We ran r2SCAN on trigonal In3AsSb2 (P3m1, #156) (remark: doubtful) and found that its density of states N(E) averaged over approximately E_F ± 0.4 eV is 0.033 states/eV per atom. We ran PBEsol on orthorhombic Ti2NbAl5 (Pmm2, #25) and found that its density of states N(E) averaged over approximately E_F ± 0.4 eV is 0.550 states/eV per atom. When As substituting for Si (site 4 of 4) in W3MoSi8 (P2/m) (1 in 16) is calculated with PBEsol, the density of states N(E) averaged over approximately E_F ± 0.4 eV is 0.176 states/eV per atom. When a neutral Ru antisite on the Ni site (RuNi) in tetragonal RuNiAl3 (I4mm, #107) (25-site supercell) is calculated with PBE, the density of states N(E) averaged over approximately E_F ± 0.4 eV is 0.311 states/eV per atom. We ran optB88-vdW on tetragonal Ti4CN3 (P4/mmm, #123) and found that its density of states N(E) averaged over approximately E_F ± 0.4 eV is 0.382 states/eV per atom. When In substituting for Mo (site 4 of 4) in Mo4Se3Te5 (Pm) (25% In) is calculated with LDA, the density of states N(E) averaged over approximately E_F ± 0.4 eV is 0.484 states/eV per atom. We ran r2SCAN on tetragonal Sr2TiNbO6 (I4/m, #87) and found that its density of states N(E) averaged over approximately E_F ± 0.4 eV is 0.221 states/eV per atom. We ran r2SCAN+D3(BJ)+SOC on a neutral Ge-on-Si antisite (next to 1 Ge, 4 Si and 5 W) in W2GeSi3 (Cmmm) (24-atom cell) and found that its density of states N(E) averaged over approximately E_F ± 0.4 eV is 0.136 states/eV per atom. When C substituting for N (CN) (next to 6 Nb) in hexagonal Nb3TiN4 (P-6m2, #187) (x_C = 6.25%) is calculated with PBE, the density of states N(E) averaged over approximately E_F ± 0.4 eV is 0.420 states/eV per atom. When monoclinic PtAg3Cu4 (Cm, #8) is calculated with r2SCAN+rVV10, the density of states N(E) averaged over approximately E_F ± 0.4 eV is 0.298 states/eV per atom. We ran r2SCAN on rhombohedral Ta2V3Mn (R-3m, #166) and found that its density of states N(E) averaged over approximately E_F ± 0.4 eV is 0.509 states/eV per atom. When TiSiGe (Fdd2) is calculated with PW91, the density of states N(E) averaged over approximately E_F ± 0.4 eV is 0.371 states/eV per atom.